crystal; space group; theory; result
PtSi2Sr2; C2/m; r²SCAN; states at Fermi level with spin-orbit coupling 0.48 per eV per atom
PPt5Ti; P4/mmm; r²SCAN; "states at Fermi level with spin-orbit coupling 0.55 per eV per atom; cohesive energy with spin-orbit coupling 5.52 eV/atom"
Ca2IrNPt; P4/mmm; r²SCAN; "states at Fermi level with spin-orbit coupling 0.28 per eV per atom; cohesive energy with spin-orbit coupling 4.85 eV/atom"
Ca3Ce2UAs6; C2/m; r²SCAN+rVV10; states at Fermi level with spin-orbit coupling 0.89 per eV per atom
PtSbSr; P-6m2; r²SCAN+rVV10; states at Fermi level with spin-orbit coupling 0.58 per eV per atom
PdPt8Rh4; C2/m; r²SCAN; states at Fermi level with spin-orbit coupling 1.34 per eV per atom
SrNiCmO4; I4mm; r²SCAN+U; states at Fermi level with spin-orbit coupling 0.19 per eV per atom
AsCu3Te4; I-42m; r²SCAN+rVV10; states at Fermi level with spin-orbit coupling 0.26 per eV per atom
Cr2Te3; R-3; r²SCAN+rVV10; states at Fermi level with spin-orbit coupling 0.22 per eV per atom
Pd2S6TeV3; P-62m; r²SCAN; states at Fermi level with spin-orbit coupling 0.52 per eV per atom
MoNb2TaTi; P2_1/m; r²SCAN; states at Fermi level with spin-orbit coupling 1.05 per eV per atom
Ag4F10Te; I4/m; r²SCAN; states at Fermi level with spin-orbit coupling 0.35 per eV per atom